Simulation summary

When Nb in place of one Si atom 1.4 Å below the Si-terminated MnP-type RhSi(011) surface (axes b < a < c) is calculated with RPBE on rescaled rev-vdW-DF2 geometries (remark: the same calculation in rev-vdW-DF2 missed its lab check on pure metals; a whole plane shifted sideways, so it may depend on the slab's size), the substitution energy (Nb taken from solid Nb, Si returned to solid Si) is 2.03 eV.